DFT results

trigonal SSeW (P-3m1), 2 + 2 superlattice / PBE+D3(BJ) / average high-frequency dielectric constant: 12.38 / directionally averaged long-wavelength refractive index: 3.519